DFT results

Mg2FeRu3Os2Si8 in P-1 was studied in HSE06, where its computed band gap with spin-orbit coupling equals 0.84 eV. The (331) surface of Mn2HfAl in Fm-3m was studied in r²SCAN (remark: perhaps lowered by a distortion), where its surface energy equals 1.8 J/m2. Within r²SCAN, LiVMoO6 in P-1, No. 2 is found to have an energy of formation of -2.3 eV/atom. Within r²SCAN, Sr10La2Cu3O6N6 in Immm, No. 71 (remark: the magnetic order is undecided) is found to have a largest atomic moment of 0.16 μB, a magnetisation of 0.02 T, a size of the spin polarisation at Fermi level of 79 % and a lead of parallel spins over the best other order of 1 meV per magnetic atom. Within r²SCAN, Ca3Ga2As2S2 in P63/mmc is found to have a volume of 23 Å³/atom. Within HSE06, RbKPdTeO5 in C2/m is found to have a computed least direct gap of 3.65 eV. Ba12Zn12PdZrS28 in I4/m, No. 87 was studied in HSEsol, where its computed band gap equals 1.2 eV. ScTaN in P63mc, No. 186 was studied in r²SCAN, where its energy of formation equals -1.2 eV/atom.